Calculated properties

| Formula | Case | Functional | Remark | Oxygen K-edge photoabsorption onset (defined by σ reaching 0.25 Mb) [eV] | Center of mass of the O K-edge XAS spectrum between 528 and 548 eV [eV] | Oxygen K-shell absorption peak energy Ep (only peak) [eV] |
|---|---|---|---|---|---|---|
| amorphous In-Ga oxide (In:Ga = 1:5) | O atom (neighbours Ga at 1.81 Å (which has 5 O), Ga at 1.84 Å (4 O), Ga at 2.31 Å (6 O)), defect-free, quenched sample 2, 1 eV broadening, energy scale calibrated to ZnO's measured peak | r2SCAN with half a core hole | such values missed their lab check; a learned potential made the glass | 531.96 | 539.08 | 537.7 |